Calculated properties

When LiAl7 (P4/mmm) is calculated with phonons alone in r²SCAN, at 300 K, the mean free path of electrons at 300 K in r2SCAN is 17.2 nm.
We ran phonons alone in r²SCAN, at 300 K on D022 NbPd3 and found that its mean free path of electrons at 300 K in r2SCAN is 12.0 nm.
We ran phonons alone in r²SCAN, at 300 K on Th2Sb2AsS (Pmma) and found that its mean free path of electrons at 300 K in r2SCAN is 14.2 nm.
When MgBeSi (P4/nmm) is calculated with phonons alone in r²SCAN, at 300 K, the mean free path of electrons at 300 K in r2SCAN is 7.7 nm.
We ran phonons alone in r²SCAN, at 300 K on Lu2CdZn (Fm-3m) and found that its mean free path of electrons at 300 K in r2SCAN is 6.8 nm.
When SrCaRhH6 (F-43m) is calculated with phonons alone in r²SCAN, at 300 K, the mean free path of electrons at 300 K in r2SCAN is 17.9 nm.
We ran phonons alone in r²SCAN, at 300 K on BaAuSi (P-6m2) and found that its mean free path of electrons at 300 K in r2SCAN is 4.6 nm.
We ran phonons alone in r²SCAN, at 300 K on Li2Pt2H3 (Cmmm) and found that its mean free path of electrons at 300 K in r2SCAN is 24.7 nm.
We ran phonons alone in r²SCAN, at 300 K on AuPbSb (P63mc) and found that its mean free path of electrons at 300 K in r2SCAN is 5.9 nm.
We ran phonons alone in r²SCAN, at 300 K on NiGa (P6/mmm) and found that its mean free path of electrons at 300 K in r2SCAN is 16.8 nm.
We ran phonons alone in r²SCAN, at 300 K on YbZnSn (P63mc) and found that its mean free path of electrons at 300 K in r2SCAN is 25.9 nm.
When AcAgBi2 (P4/nmm) is calculated with phonons alone in r²SCAN, at 300 K, the mean free path of electrons at 300 K in r2SCAN is 7.9 nm.
We ran phonons alone in r²SCAN, at 300 K on LaIrSiH (P4/nmm) and found that its mean free path of electrons at 300 K in r2SCAN is 5.2 nm.
When ReB2-type WB2 (P63/mmc) is calculated with phonons alone in r²SCAN, at 300 K, the mean free path of electrons at 300 K in r2SCAN is 27.2 nm.
We ran phonons alone in r²SCAN, at 300 K on K3Cu2S3 (P-62m) and found that its mean free path of electrons at 300 K in r2SCAN is 5.2 nm.
We ran phonons alone in r²SCAN, at 300 K on LiIr (P-6m2) and found that its mean free path of electrons at 300 K in r2SCAN is 8.3 nm.
When LuAu2In (Fm-3m) is calculated with phonons alone in r²SCAN, at 300 K, the mean free path of electrons at 300 K in r2SCAN is 6.8 nm.
When WC-type ruthenium monoboride is calculated with phonons alone in r²SCAN, at 300 K, the mean free path of electrons at 300 K in r2SCAN is 16.7 nm.
When ZrZnAl2 (P4/mmm) is calculated with phonons alone in r²SCAN, at 300 K, the mean free path of electrons at 300 K in r2SCAN is 23.9 nm.
We ran phonons alone in r²SCAN, at 300 K on Mg4RhPd3 (Im-3m) and found that its mean free path of electrons at 300 K in r2SCAN is 41.4 nm.
When CaPtH3 (Pm-3m) is calculated with phonons alone in r²SCAN, at 300 K, the mean free path of electrons at 300 K in r2SCAN is 28.3 nm.
When K2Ti5C3O4 (R-3m) is calculated with phonons alone in r²SCAN, at 300 K, the mean free path of electrons at 300 K in r2SCAN is 8.7 nm.
We ran phonons alone in r²SCAN, at 300 K on Th2SbTe (Fm-3m) and found that its mean free path of electrons at 300 K in r2SCAN is 9.0 nm.
We ran phonons alone in r²SCAN, at 300 K on La4As3Te (Cmmm) and found that its mean free path of electrons at 300 K in r2SCAN is 12.5 nm.
When Hf3CdB4 (P-6m2) is calculated with phonons alone in r²SCAN, at 300 K, the mean free path of electrons at 300 K in r2SCAN is 15.4 nm.
When VMoP2 (P-6m2) is calculated with phonons alone in r²SCAN, at 300 K, the mean free path of electrons at 300 K in r2SCAN is 6.5 nm.
When YCuP2 (P21/m) is calculated with phonons alone in r²SCAN, at 300 K, the mean free path of electrons at 300 K in r2SCAN is 15.9 nm.
We ran phonons alone in r²SCAN, at 300 K on BaPd3Zn2 (P6/mmm) and found that its mean free path of electrons at 300 K in r2SCAN is 16.8 nm.
When Lu3Si3B2H (P-62m) is calculated with phonons alone in r²SCAN, at 300 K, the mean free path of electrons at 300 K in r2SCAN is 6.3 nm.
When NbGaGe (Fdd2) is calculated with phonons alone in r²SCAN, at 300 K, the mean free path of electrons at 300 K in r2SCAN is 9.0 nm.
We ran phonons alone in r²SCAN, at 300 K on Th2PoTe (Fm-3m) and found that its mean free path of electrons at 300 K in r2SCAN is 26.5 nm.
When ThCoGe3 (I4mm) is calculated with phonons alone in r²SCAN, at 300 K, the mean free path of electrons at 300 K in r2SCAN is 9.2 nm.